Simulation summary

HgNaP(0001) slab (P63/mmc)
functional: r2SCAN meta-GGA
surface energy: 0.36 J/m²

CoPd6PtSi4 (P-62m)
functional: r2SCAN meta-GGA
heat of formation: -0.60 eV atom⁻¹

Ir8Ni8Sc6Si7 (Fm-3m)
functional: r2SCAN meta-GGA
heat of formation: -0.87 eV atom⁻¹

kotoite (B2Mg3O6)
functional: r2SCAN meta-GGA
shear modulus: 86 GPa
Young's modulus: 213 GPa